Crystal	Space group	Case	Theory	Heat of formation [eV per atom]	observed
Pt0.857W0.143Se2	P-3m1, #164	disordered solid solution	r2SCAN+rVV10	-0.40	-
orthorhombic SSn	Cmc2_1, #36	-	r2SCAN+rVV10	-0.52	SSn (orthorhombic, Pnma): formation enthalpy -101 kJ/mol